dissociative electron ionisation of an isolated SO$_2$Cl$_2$ molecule into SO$_2$Cl⁺, atomic chlorine and 2 outgoing electrons by B2GP-PLYP-D3(BJ)//ωB97X-D3(BJ) (remark: not checked against measurements) => 0 K thermochemical threshold energy 12.34 eV
wurtzite AlN with Gd on 33.3% of the cation sites, (0001) film at 0% biaxial strain, one quasi-random Al32Gd16N48 cell, single domain by DFT (r2SCAN) (remark: not checked against measurements) => piezoelectric coefficient e$_{33}$ 1.75 C/m2, piezoelectric coefficient e$_{31}$ -0.75 C/m2, piezoelectric coefficient e$_{15}$ -0.44 C/m2, clamped-film piezoelectric coefficient e$_{31}$,f -1.61 C/m2
[Co(H$_2$PO$_4$)(H$_2$O)$_5$]²⁺ complex in water, octahedral, singlet, ligand bound by 1 phosphoryl O, protonated at phosphoryl O ×2; ligand, in any protonation state: phosphate by ωB97M-V/SMD//B3LYP-D4 with no outer waters => q$_{IAO}$(Co) 1.51 e, intrinsic atomic orbital (IAO) charge of the H$_2$PO$_4$ ligand -0.55 e, mean IAO fragment charge per aquo ligand 0.21 e, most positive IAO partial charge among the hydrogen atoms 0.456 e
Ge(100)-p(2×2) (clean, buckled dimers), Si atom (in SiH3; bonded to 3 H, and to Ge of the surface; one of 2 alike) of reacted Si2H6 (split into 2 × SiH3 (on Ge)), areal coverage of 0.78 per square nanometer by r2SCAN on r2SCAN+rVV10 geometries (remark: other products may be lower) => Q$_{Bader}$ of Si (ground state) 2.06 e, atoms-in-molecules (AIM) charge on Si with the core vacancy present and its charge counted 1.09 e, Bader electron gain ΔN of the adsorbate in response to core ionization (overestimates the transferred charge) 0.70, max–min spread in initial-state Si 2p3/2 chemical shifts among like atoms 0.19 eV
WSi2 (space group I4/mmm), Mg on Si's site, rich limits set by the pure elements or spontaneous vacancies, ignoring other compounds by DFT (r2SCAN) (remark: not checked against measurements; may not be converged with the cell's size) => defect formation energy of dissolved Mg, W-rich chemical potentials, bulk Mg reference 0.70 eV, defect formation energy of dissolved Mg, Si-rich chemical potentials, bulk Mg reference 1.17 eV
Y-substituted InGaZnO$_4$ (R3m, 25% of the Zn sublattice, 3.1×10²¹ cm⁻³), non-SOC calculation, crystal with distinct Ga and Zn layers, ordered array of charge-neutral dopants, undoped lattice constants from r2SCAN by HSE06 on r2SCAN geometries (remark: this method missed its lab check) => computed E$_g$(charged) − E$_g$(neutral) for the undoped host with as many extra electrons in jellium -0.244 eV, upward shift of the absorption onset energy (pristine host, same electron density, uniform neutralising background) 1.878 eV, optical effective mass of the undoped host with the same number of electrons added in a jellium background 0.610 mₑ, bare plasma energy of the jellium-doped host at the same electron density 2.63 eV
gaseous MoCl2(OEt), name: dichloro(ethoxo)molybdenum by r2SCAN-D4//ωB97X-D3(BJ) (remark: not checked against measurements) => IE_v 8.23 eV, first adiabatic ionization energy 7.68 eV, VEA 0.77 eV, EA_adiab 1.57 eV, first VDE of the corresponding monoanion 2.51 eV
oxygen-deficient, aluminum-doped HfO$_2$ in the tetragonal P42/nmc structure (compensating vacancies on 1.56% of O sites, dopants on 6.25% of cation sites and filling one by one the adjacent cation layers stacked along b of the polar cell), Hf$_{30}$Al$_2$O$_{63}$ supercell, zero stress by r2SCAN+rVV10 => effective number of nearest neighbors of Al 4.0, mean bond length at Al sites 1.797 Å, effective number of nearest neighbors of Hf 6.5, mean bond length at Hf sites 2.128 Å, effective number of nearest neighbors of O 3.1, mean bond length at O sites 2.097 Å
amorphous SiO2 with 4.1 OH per nm², butylsilane adsorbed, 1.45 nm² cell by transition-state theory on rev-vdW-DF2//r2SCAN+rVV10 (remark: not checked against measurements; one patch of a glass that a learned potential made; the slab has a lower form) => activation energy for molecular desorption from the Arrhenius equation at 250 °C 0.56 eV, common logarithm of k$_{des}$ in s⁻¹ for the molecularly adsorbed species leaving intact at 150 °C 10.6, common logarithm of k$_{des}$ in s⁻¹ for the molecularly adsorbed species leaving intact at 250 °C 11.9, common logarithm of k$_{des}$ in s⁻¹ for the molecularly adsorbed species leaving intact at 350 °C 12.8
a free-standing (001) film of 6 cation layers cut from polar orthorhombic (Pca21) ZrO2, polar axis c, 1×2 cell, with 2 × (OH⁻ added on the positive face and H⁺ added on the negative face), doped with 1 Si for Zr per 53 Å² cell, dopants in the outermost cation layer at the polarization's positive face by r2SCAN+rVV10 (remark: not checked against measurements; sensitive to the arrangement of H) => Δ[E$_{vac}$(+P face) − E$_{vac}$(−P face)] on doping -0.04 eV
gaseous V(O)H3⁺, doublet, rearranged, cation of: trihydridooxovanadium by ωB97X-D3(BJ) (remark: lacks the spin-orbit correction) => stockholder (Hirshfeld) charge on V 0.87 e, stockholder (Hirshfeld) charge on O -0.29 e, minimum Hirshfeld atomic charge q(H) 0.10 e, highest Hirshfeld charge on any H atom 0.23 e, net Hirshfeld spin population at the V site 0.94, net Hirshfeld spin population at the O site 0.04
O-substituted wurtzite AlN (anion-site fraction 6.25%) with compensating cation vacancies (cation-site fraction 2.08%), (0001) film at -2% biaxial strain, Al47N45O3 cell, single domain by DFT (PBEsol) (remark: the same calculation in r2SCAN+rVV10 missed its lab check) => effective piezoelectric coefficient d$_{33}$,f of a clamped film along the film normal 3.07 pm/V
C$_2$H$_5$* → CH$_3$* + CH$_2$* on Ru(10-11) by harmonic transition-state theory on r2SCAN+rVV10//rev-vdW-DF2 (remark: the same calculation in rev-vdW-DF2 missed its lab check on barriers) => lg(k$_{fwd}$/s⁻¹) at 200 °C 3.3, lg(k$_{fwd}$/s⁻¹) at 300 °C 5.1, lg(k$_{fwd}$/s⁻¹) at 400 °C 6.3, log₁₀(k_−1/s⁻¹), reverse step, per site with θ = 1 for each reacting adsorbate, T = 300 °C -1.7
CH$_3$NH$_2$* → CH$_3$* + NH$_2$* on Al/Rh-terminated RhAl(110) by r2SCAN+rVV10//rev-vdW-DF2 (remark: not checked against measurements) => ΔE$_r$ (each adsorbed species calculated separately) -0.13 eV
initially unpassivated, dimerized silicon (100) in the buckled p(2×2) structure, after taking up 5.1 HF per nm² by adsorption, in-plane supercell area: 1.18 nm2 by rev-vdW-DF2//r2SCAN+rVV10 (remark: a rebuilt layer, which a real surface needn't reach; r2SCAN+rVV10 missed its lab check on level shifts) => vacuum-level shift ΔE$_{vac}$ from the unmodified surface, with the slab-interior potential as reference 0.30 eV
missing O atom near the interface of amorphous Y$_2$O$_3$ with amorphous SiO$_2$, 0.7 Å into the amorphous Y2O3 from interface 1, total charge +1, reaction: H in the O vacancy → the vacancy + H on a nearby anion by HISS + transition-state theory with a kT/h prefactor (remark: one path at one site in one model; the products have a lower arrangement; not checked against measurements) => log10(k$_{rev}$/s⁻¹) with zero-point energy correction at 125 °C 3.4, log10(k$_{rev}$/s⁻¹) with zero-point energy correction at 400 °C 7.5